Calculated properties

crystal  space group  case  method  remark  result  experimental value
paratellurite (tellurium dioxide)  -  +3% biaxial strain in (100), no Poisson relaxation  PET-OMAD-S (machine-learned potential)  -  energy relative to the unstrained cell 9.860 meV/atom; mean in-plane stress, positive in tension 3.183 GPa  -
HfV2C3  C2/m  -  LDA  -  density of states within about 0.4 eV of the Fermi level 0.473 states/eV per atom  -
CsNiCl3  R-3m  -  PBEsol  doubtful  net magnetic moment 0.18 μB per atom  -
TiMoCN  R3m  -  r2SCAN  -  density of states within about 0.2 eV of the Fermi level 0.369 states/eV per atom; mean Fermi velocity 5.450 10⁵ m/s  -
HfGeO4  P4/nbm  -  PBEsol  without LO-TO splitting  highest zone-center phonon frequency 811 cm⁻¹  -
Sr2TiMnO6  P4/mmm  +1.6% biaxial strain in (001), no Poisson relaxation  SevenNet-l3i5 (machine-learned potential)  not the ground state  energy relative to the unstrained cell 5.697 meV/atom; mean in-plane stress, positive in tension 4.644 GPa  -
Ge5Si  Imm2  +1.5% biaxial strain in the (001) plane, other dimensions held  Tersoff (force field)  -  energy relative to the unstrained cell 5.671 meV/atom; mean in-plane stress, positive in tension 2.645 GPa  -
La3AgSiS7  P63  -1% biaxial strain in the (0001) plane  HSE06  -  calculated band gap 2.97 eV  -
PdNi7Si8  Cm  -  RPBE  -  density of states within about 0.4 eV of the Fermi level 0.279 states/eV per atom  -
W2MoSi6  C222  (001) plane strained biaxially by +1%  PET-OMAD-S+D3(BJ) (machine-learned potential)  -  volume 13.0 Å³ per atom  -
W6NiZn  Pm-3  -  PET-OMat-S (machine-learned potential)  -  lowest optical phonon at the zone centre (negative if imaginary) 55.51 cm⁻¹  -
LiNbO3-type zinc metatitanate  R3c  -  HSE06  -  calculated band gap 4.46 eV  ZnTiO3 (R-3): band gap = 3.1 eV
Mn2CoCuGe2  P-6m2  -  PBEsol  -  volume 12.2 Å³ per atom  -
Nb2Cu  P4/mmm  keeping the Ga2Cu lattice  PBEsol  -  elastic constant C13 204.5 GPa; elastic constant C33 280.1 GPa; elastic constant C44 32.11 GPa; Poisson's ratio (Hill average) 0.415; longitudinal speed of sound in a polycrystal 5.675 km/s; transverse speed of sound in a polycrystal 2.158 km/s  -
TaMnPb2Si2  C2/m  -  PBE  doubtful: it includes the strain energy of another functional's geometry  formation energy 0.38 eV per atom  -
LiRu3Si2  P6/mmm  -  SCAN  -  density of states within about 0.2 eV of the Fermi level 0.734 states/eV per atom; spin polarisation near the Fermi level -14.06 %; largest spin moment on one atom 0.738 μB  -